First-principles data

According to LAK on r2SCAN geometries, an O atom (bonded to 2 In, 1 Ga and 1 Zn; 2.40 Å from the defect) at an O vacancy (charge +2; the missing O was bonded to 2 In, 1 Ga and 1 Zn; nearest metals Ga at 2.2 Å, Zn at 2.4 Å, In at 2.4 Å, In at 3.0 Å and Zn at 3.4 Å) in InGaZnO<sub>4</sub> in the amorphous state (remark: such values missed their lab check; a learned potential made the glass) has a ¹⁷O C_Q of 4.21 MHz.